DFT (PBEsol) gives PtNi2Cu3 in P-6m2 a bulk modulus B_0 of 207 GPa. HSE12s gives the (1 1 0) surface of HfPd₂Ag in P4/mmm, No. 123 (12.0 Å film) a DOS within ~0.2 eV of E_F of 0.344 states/eV per atom. HSE06 hybrid DFT predicts that the (1 1 0) surface of anti-PbCl2-type Rb₂Te (9.4 Å film) has a theoretical minimum direct band gap of 2.231 eV. EAM (force field) gives the (11-20) surface of Ru in R-3m, No. 166 (4.0 Å film) a γ_surf of 3.0 J/m^2.